At the SOGGA level, a neutral O interstitial defect (O_{i}) in rhombohedral CoPt2Ni2 [R3m, #160] (35-atom cell) shows a density of states within about 0.4 eV of the Fermi level of 1.370 states/eV per atom, a spin polarisation near the Fermi level of -50.76 %, a net spin moment of the cell of 25.22 μB and a largest spin moment on one atom of 1.900 μB.
According to SOGGA, the neutral Al vacancy (V_{Al}) (site 2 of 3) in tetragonal ordered CuGa0.5Al1.5 [P-4m2, #115] (48-atom cell) has a density of states within about 0.4 eV of the Fermi level of 0.337 states/eV per atom.
According to GAM, monoclinic InCu3Au4Sn4 [C2/m, #12] has a density of states within about 0.4 eV of the Fermi level of 0.344 states/eV per atom.
According to WC, a Nb dopant on a Ti site (Nb_{Ti}) (next to 8 Rh and 4 Ti) in tetragonal Ti3IrRh2 [P4/mmm, #123] (1 in 12) has a density of states within about 0.4 eV of the Fermi level of 0.990 states/eV per atom.
According to vdW-DF3-opt2, D024 TiPd3 [P63/mmc] (remark: doubtful: the average over energy may be far from the value at the Fermi level itself, and can even change the other way) has a density of states within about 0.4 eV of the Fermi level of 0.524 states/eV per atom.
According to r2SCAN meta-GGA, Ca2Pt2In [C2/c] has a density of states within about 0.4 eV of the Fermi level of 0.355 states/eV per atom.
At the DFT-LDA level, the neutral Cu vacancy (V_{Cu}) (site 1 of 5) in tetragonal Cu14ZnIn [P4/mmm, #123] (32-atom cell) shows a density of states within about 0.4 eV of the Fermi level of 0.297 states/eV per atom.
According to HSE06 hybrid DFT, neutral antisite Ir on the Ga sublattice (Ir_{Ga}) in tetragonal Ir2Zn2Ga [P4/mbm, #127] (30-atom cell) has a density of states within about 0.4 eV of the Fermi level of 0.219 states/eV per atom.